## Ba6NiIn2 in P-62m, wavelength: 633, thickness: 10
PBEsol results
color coordinate b*: -5
chroma √(a*² + b*²): 5
solar absorptance αs (flat surface): 41 %
visible light transmittance of a film 10 nm thick: 32 %
spectral bandwidth of optical hyperbolicity: 0.00 eV
reflectance difference between polarizations at 633 nm: 9 points